First-principles data

compound & space group & system & theory & Sn isomer shift relative to CaSnO$_3$ or SnO$_2$ [mm/s] & QS(Sn) [mm/s] & V$_{zz}$ at the Sn nucleus [×10²¹ V/m²] & electric field gradient asymmetry η at the tin nucleus \\
\hline
AuInSn$_2$ & Cmcm, no. 63 & 119Sn Mössbauer spectrum & r2SCAN & 2.58 & -0.36 & 4.24 & 0.33 \\